Simulation summary

We ran PBE+U on FeK2RbF6 (space group P21/c) and found that its E_form is -2.95 eV per atom.

We ran rev-vdW-DF2 on Ga2Cu3Ti5 (space group P3m1) (remark: doubtful: it includes the strain energy of another functional's geometry) and found that its E_form is -0.04 eV per atom.